Calculated properties

Task: estimate the PBE result for α-quartz SiO2 (P3221).
Answer: structural energy difference relative to the C2221 form 6.20 meV/atom